Calculated properties

initial intermediate in aqueous-phase Si–O bond breaking by HF in the Si(OSiH3)F2–OSiH3 cluster model of SiO2, 6 further explicit waters, etchant at 1 mol/L, associative path; at this point: adduct
functional: ωB97M-V/SMD//B3LYP-D4
Si-O Wiberg bond order (bond to the leaving group): 0.67
intrinsic atomic orbital charge on the central Si: 1.99 e
intrinsic atomic orbital charge on the leaving O: -1.01 e

the third transition state in the aqueous cleavage of the Si-O bond of Si(OH)3-OB(OH)3⁻ (a cluster model of borosilicate glass) by water (helped by H3PO4), 3 further explicit waters, etchant at 1 mol/L, associative path; at this point: Si-O breaks
functional: ωB97M-V/SMD//B3LYP-D4
Si-O Wiberg bond order (bond to the leaving group): 0.21
intrinsic atomic orbital charge on the central Si: 1.90 e
intrinsic atomic orbital charge on the leaving O: -0.74 e

second activated complex formed when an aqueous H2F3⁻ ion cleaves the silicon–oxygen bond of the SiO2 model compound Si(OSiH3)2(OH)-OSiH3, 3 further explicit waters, etchant at 1 mol/L, associative path; at this point: H transfer
functional: ωB97M-V/SMD//B3LYP-D4
Si-O Wiberg bond order (bond to the leaving group): 0.42
intrinsic atomic orbital charge on the central Si: 1.90 e
intrinsic atomic orbital charge on the leaving O: -0.90 e

the first transition state in the aqueous cleavage of the Si-O bond of Si(OH)3-OZr(OH)3 (a cluster model of a silicate of Zr) by HF with H3O⁺, 3 further explicit waters, etchant at 1 mol/L, its parts already together, associative path; at this point: Si-F forms
functional: ωB97M-V/SMD//B3LYP-D4
Si-O Wiberg bond order (bond to the leaving group): 0.72
intrinsic atomic orbital charge on the central Si: 1.90 e
intrinsic atomic orbital charge on the leaving O: -0.88 e
Si-F Wiberg bond order (forming bond): 0.23

fourth transition state in the aqueous cleavage of the Si-O bond of SiF3-OSi(OH)3 (a cluster model of SiO2) by OH⁻ with N(CH3)4⁺, 3 further explicit waters, etchant at 1 mol/L, its parts already together, associative path; at this point: Si-O breaks
functional: ωB97M-V/SMD//B3LYP-D4
remark: the vibrations don't confirm a saddle
Si-O Wiberg bond order (bond to the leaving group): 0.12
intrinsic atomic orbital charge on the central Si: 1.97 e
intrinsic atomic orbital charge on the leaving O: -0.90 e

second transition state in the aqueous cleavage of the Si-O bond of SiF3-OB(OH)2 (a cluster model of borosilicate glass) by H3PO4, 3 further explicit waters, etchant at 1 mol/L, associative path; at this point: Si-O forms and H transfer
functional: ωB97M-V/SMD//B3LYP-D4
Si-O Wiberg bond order (bond to the leaving group): 0.63
intrinsic atomic orbital charge on the central Si: 2.01 e
intrinsic atomic orbital charge on the leaving O: -0.86 e
Si-O Wiberg bond order (forming bond): 0.06

first transition state in the aqueous cleavage of the Si-O bond of Si(OSi(OH)3)2(OH)-OSi(OH)3 (a cluster model of SiO2) by HF, 3 further explicit waters, etchant at 1 mol/L, associative path; at this point: Si-F forms and H transfer
functional: ωB97M-V/SMD//B3LYP-D4
Si-O Wiberg bond order (bond to the leaving group): 0.69
intrinsic atomic orbital charge on the central Si: 1.93 e
intrinsic atomic orbital charge on the leaving O: -1.01 e
Si-F Wiberg bond order (forming bond): 0.22

fourth transition state in the aqueous cleavage of the Si-O bond of SiF3-OB(OH)3⁻ (a cluster model of borosilicate glass) by acid hydrolysis with H3O⁺, 3 further explicit waters, etchant at 1 mol/L, associative path; at this point: Si-O breaks
functional: ωB97M-V/SMD//B3LYP-D4
Si-O Wiberg bond order (bond to the leaving group): 0.24
intrinsic atomic orbital charge on the central Si: 2.05 e
intrinsic atomic orbital charge on the leaving O: -0.72 e

the second intermediate in the aqueous cleavage of the Si-O bond of SiF3-OSiH3 (a cluster model of SiO2) by water (helped by ethylenediamine), 3 further explicit waters, etchant at 1 mol/L, associative path; at this point: adduct
functional: ωB97M-V/SMD//B3LYP-D4
Si-O Wiberg bond order (bond to the leaving group): 0.50
intrinsic atomic orbital charge on the central Si: 1.91 e
intrinsic atomic orbital charge on the leaving O: -1.01 e

the first transition state in the aqueous cleavage of the Si-O bond of Si(OH)3-OSiH3 (a cluster model of SiO2) by water (helped by HF), 3 further explicit waters, etchant at 1 mol/L, associative path; at this point: Si-O forms
functional: ωB97M-V/SMD//B3LYP-D4
Si-O Wiberg bond order (bond to the leaving group): 0.66
intrinsic atomic orbital charge on the central Si: 1.91 e
intrinsic atomic orbital charge on the leaving O: -1.03 e
Si-O Wiberg bond order (forming bond): 0.22

intermediate in the aqueous cleavage of the Si-O bond of Si(CH3)2(OH)-OSi(OH)3 (a cluster model of a low-k organosilicate) by acid hydrolysis with H3O⁺, 3 further explicit waters, etchant at 1 mol/L, associative path; at this point: adduct
functional: ωB97M-V/SMD//B3LYP-D4
Si-O Wiberg bond order (bond to the leaving group): 0.37
intrinsic atomic orbital charge on the central Si: 1.67 e
intrinsic atomic orbital charge on the leaving O: -0.85 e

second activated complex formed when an aqueous HF2⁻ ion cleaves the silicon–oxygen bond of the SiO2 model compound Si(OH)F2-OSiH3, 1 further explicit water, etchant at 1 mol/L, associative path; at this point: Si-O breaks and H transfer
functional: ωB97M-V/SMD//B3LYP-D4
Si-O Wiberg bond order (bond to the leaving group): 0.24
intrinsic atomic orbital charge on the central Si: 2.05 e
intrinsic atomic orbital charge on the leaving O: -0.89 e

first intermediate in the aqueous cleavage of the Si-O bond of Si(OSi(OH)3)2(OH)-OSi(OH)3 (a cluster model of SiO2) by OH⁻, 3 further explicit waters, etchant at 1 mol/L, associative path; at this point: adduct
functional: ωB97M-V/SMD//B3LYP-D4
Si-O Wiberg bond order (bond to the leaving group): 0.67
intrinsic atomic orbital charge on the central Si: 1.89 e
intrinsic atomic orbital charge on the leaving O: -1.02 e

first transition state in the aqueous cleavage of the Si-O bond of Si(OSiH3)3-OH (a cluster model of SiO2) by OH⁻, 3 further explicit waters, etchant at 1 mol/L, associative path; at this point: Si-O forms and 2 H transfers
functional: ωB97M-V/SMD//B3LYP-D4
Si-O Wiberg bond order (bond to the leaving group): 0.79
intrinsic atomic orbital charge on the central Si: 1.87 e
intrinsic atomic orbital charge on the leaving O: -0.94 e
Si-O Wiberg bond order (forming bond): 0.29

third intermediate in the aqueous cleavage of the Si-O bond of SiF3-OSi(OH)3 (a cluster model of SiO2) by HF2⁻ with NH4⁺, 3 further explicit waters, etchant at 1 mol/L, its parts already together, associative path; at this point: adduct
functional: ωB97M-V/SMD//B3LYP-D4
Si-O Wiberg bond order (bond to the leaving group): 0.36
intrinsic atomic orbital charge on the central Si: 2.01 e
intrinsic atomic orbital charge on the leaving O: -0.85 e

second intermediate in the aqueous cleavage of the Si-O bond of Si(OH)3-OH by water (helped by H3PO4), 3 further explicit waters, etchant at 1 mol/L, associative path; at this point: adduct
functional: ωB97M-V/SMD//B3LYP-D4
Si-O Wiberg bond order (bond to the leaving group): 0.33
intrinsic atomic orbital charge on the central Si: 1.89 e
intrinsic atomic orbital charge on the leaving O: -0.70 e